{"compound": "La2Fe2Co15", "space_group": "R-3m, rhombohedral", "method": "r2SCAN", "shear modulus [GPa]": 47, "Young's modulus [GPa]": 127}